First-principles data

Compound  Symmetry  Theory  n(Sc 3d) per atom summed over filled states  DOS-weighted average of E − EF over occupied Sc 3d states [eV]  n(Ni 3d) per atom summed over filled states  DOS-weighted average of E − EF over occupied Ni 3d states [eV]  n(B 2p) per atom summed over filled states  DOS-weighted average of E − EF over occupied B 2p states [eV]
Ni2ScB  P6_222  r2SCAN meta-GGA  1.8  -2.49  8.8  -2.43  2.8  -3.87